{"formula": "RbTeO3", "sg": "Fm-3m", "case": "(111) slab", "xc": "r2SCAN", "remark": "perhaps lowered by a distortion", "surface energy [J/m²]": 0.3}
{"formula": "SnNb2Ta", "sg": "Ama2", "xc": "r2SCAN", "volume [Å³ per atom]": 19}
{"formula": "V2MnO6", "sg": "Pbcn", "xc": "r2SCAN", "shear modulus [GPa]": 69, "Young's modulus [GPa]": 175}
{"formula": "ZnMgS2", "sg": "I-42d", "case": "temperature: 300", "xc": "Boltzmann equation in r2SCAN", "mean lattice thermal conductivity at 300 K by the Boltzmann equation in r2SCAN [W/(m K)]": 14.72, "lattice thermal conductivity in r2SCAN at 300 K in the worst direction [W/(m K)]": 14.4, "ratio of the best direction's lattice thermal conductivity to the worst's at 300 K by the Boltzmann equation in r2SCAN": 1.07, "mean width of the phonons, as a share of their frequency, at 300 K by the Boltzmann equation in r2SCAN [%]": 1.02, "share of the lattice thermal conductivity that is tunnelling between modes at 300 K by the Boltzmann equation in r2SCAN [%]": 1.35}
{"formula": "Sm7Mn9O28", "sg": "Pm", "xc": "r2SCAN+U", "density [g/cm³]": 6.63, "energy above competing phases [meV/atom]": 17}
{"formula": "Be4Hf3C5", "sg": "R-3m", "xc": "anisotropic Eliashberg theory in r2SCAN", "superconducting temperature by anisotropic Eliashberg theory in r2SCAN [K]": 0.0}
{"formula": "MgK2Te2", "sg": "Cmc2_1", "xc": "DD-r2SCANH with spin-orbit coupling", "excess of the least direct gap over the band gap by DD-r2SCANH [eV]": 0.00}
{"formula": "V3InO9", "sg": "P2_1/m", "case": "temperature: 300", "xc": "HSE06", "lattice thermal conductivity along c at 300 K by the Boltzmann equation in HSE06 [W/(m K)]": 3.20}
{"formula": "Cu4Ge3O8", "sg": "R-3m", "xc": "HSE06", "calculated least direct gap [eV]": 2.03}
{"formula": "PaTh3C4", "sg": "R-3m", "xc": "r2SCAN", "shear modulus [GPa]": 74, "Young's modulus [GPa]": 191}
{"formula": "KSrBi2O6", "sg": "I-42m", "xc": "r2SCAN", "least plasma energy over polarisations [eV]": 3.40, "ratio of the second-greatest to the greatest of the three principal plasma energies": 0.88, "share of sunlight that a flat surface absorbs [%]": 62, "transmittance of daylight through a film 10 nm thick [%]": 79, "plasmonic quality −ε1/ε2 at 633 nm": 0.00, "reflectance at 633 nm [%]": 10}
{"formula": "RuK4Ge", "sg": "P4/nmm", "xc": "r2SCAN", "largest atomic moment [μB]": 0.06, "magnetisation [T]": 0.01, "size of the spin polarisation at Fermi level [%]": 2}
{"formula": "AlTaSi", "sg": "Cmcm", "xc": "r2SCAN+D4", "bulk modulus [GPa]": 169}
{"formula": "VKO3", "sg": "Pma2", "case": "(010) slab", "xc": "r2SCAN", "surface energy [J/m²]": 0.2}
{"formula": "GaSiSe", "sg": "R-3m", "xc": "HSE06", "calculated least direct gap [eV]": 1.59}
{"formula": "Be4Cu3Ni", "sg": "I4/mmm", "case": "(001) slab, spin-paired calculation", "xc": "r2SCAN", "surface energy [J/m²]": 1.9}